Calculated properties

We ran rev-vdW-DF2 on CH3C(CH)CH2/Mo(321) and found that its adsorbate net charge from Bader charge analysis is -0.98 e, its ΔΦ upon adsorption (1 adsorbate per 1.11 nm²) is -0.33 eV and its top harmonic vibrational frequency of the adsorbed species is 3017 cm-1.

We ran rev-vdW-DF2 on SiF/Rh(111) and found that its adsorbate net charge from Bader charge analysis is 0.81 e, its ΔΦ upon adsorption (1 adsorbate per 1.01 nm²) is 0.18 eV and its top harmonic vibrational frequency of the adsorbed species is 886 cm-1.

When CH2CHC(O)CHCCC adsorbed on Ir(211) is calculated with rev-vdW-DF2, the adsorbate net charge from Bader charge analysis is -0.95 e, the ΔΦ upon adsorption (1 adsorbate per 1.09 nm²) is -0.57 eV and the top harmonic vibrational frequency of the adsorbed species is 3126 cm-1.

We ran r²SCAN+rVV10 on AlMe3 adsorbed on bare Si(111), with adatoms and rest atoms (2×2) (coverage 0.65 per nm², intact) (remark: at best metastable, as a reacted form is lower in r2SCAN+rVV10) and found that its Q_Bader(adsorbate), net is 0.00 e and its shift in the local vacuum level above the surface upon adsorption is 0.32 eV.

We ran rev-vdW-DF2 on RuO4 on Ru(0001) with 5.9 preadsorbed O atoms per nm² (slab area 1.02 × 10⁻¹⁴ cm² per cell) (remark: a bond is so stretched that an adsorbate may be little more than its pieces; an adsorbed state may be short-lived; a ligand has nearly left the adsorbed molecule) and found that its adsorbate net charge from Bader charge analysis is -2.01 e, its adsorption-induced work function shift Δφ is 0.05 eV and its top harmonic vibrational frequency of the adsorbed species is 680 cm-1.

We ran r²SCAN+rVV10 on RuCp2 adsorbed on α-cristobalite SiO2(101) with 4.9 F per nm² (molecular adsorbate, areal density 0.61 nm⁻²) and found that its Q_Bader(adsorbate), net is 0.03 e and its shift in the local vacuum level above the surface upon adsorption is -0.15 eV.

When SiH3(NiPr2)(ads) on bare monoclinic-phase HfO2(-111) (molecular adsorbate, areal density 0.76 nm⁻²) is calculated with r²SCAN+rVV10 (remark: at best metastable, as a reacted form is lower in r2SCAN+rVV10), the Q_Bader(adsorbate), net is 0.15 e and the shift in the local vacuum level above the surface upon adsorption is -0.31 eV.

We ran rev-vdW-DF2 on CH2CHC adsorbed on Si-terminated NiSi2(111) and found that its adsorbate net charge from Bader charge analysis is -1.51 e, its ΔΦ upon adsorption (1 adsorbate per 1.15 nm²) is -0.24 eV and its top harmonic vibrational frequency of the adsorbed species is 3003 cm-1.

When the CHCHCHC adsorbate on a Ni/Si-terminated NiSi(010) slab (bulk axes b < a < c) is calculated with rev-vdW-DF2 (remark: the surface itself rearranges), the adsorbate net charge from Bader charge analysis is -2.34 e, the ΔΦ upon adsorption (1 adsorbate per 1.16 nm²) is -0.44 eV and the top harmonic vibrational frequency of the adsorbed species is 3072 cm-1.

When [Al(NMe2)3]2 adsorbed on bare Cu(111) (coverage 0.67 per nm², intact) is calculated with r²SCAN+rVV10, the Q_Bader(adsorbate), net is 0.07 e and the ΔWF on adsorption is -1.48 eV.

We ran r²SCAN+rVV10 on NMe3 adsorbed on bare β-Mo2N(001) (coverage 0.69 per nm², intact) (remark: the surface is metastable, as it has a lower form) and found that its Q_Bader(adsorbate), net is -0.01 e and its ΔWF on adsorption is -0.64 eV.

We ran r²SCAN+rVV10 on Hf(OEt)4 adsorbed on β-Si3N4(0001) with 6.0 F and 6.0 NH per nm² (molecular adsorbate, areal density 0.67 nm⁻²) and found that its Q_Bader(adsorbate), net is 0.05 e and its shift in the local vacuum level above the surface upon adsorption is -0.52 eV.

When CHCHCHC adsorbed on the N/Ti-terminated TiN(100) surface is calculated with rev-vdW-DF2, the adsorbate net charge from Bader charge analysis is -0.67 e, the ΔΦ upon adsorption (1 adsorbate per 1.07 nm²) is 0.50 eV and the top harmonic vibrational frequency of the adsorbed species is 3040 cm-1.

We ran r²SCAN+rVV10 on GeH4 on bare C54-phase TiSi2(001) (molecular adsorbate, areal density 0.64 nm⁻²) (remark: partly dissociated, with a bond stretched by over 18%; the thin slab distorts; the surface is metastable, as it has a lower form; at best metastable, as a reacted form is lower in r2SCAN+rVV10) and found that its Q_Bader(adsorbate), net is -0.62 e and its ΔWF on adsorption is 0.20 eV.